First-principles data

1. orthorhombic Sc₆Cu₂Ge [Immm]: r²SCAN smallest copper–copper separation d_min 2.36 Å, minimum scandium–copper bond distance d_min 2.57 Å, minimum scandium–germanium bond distance d_min 2.82 Å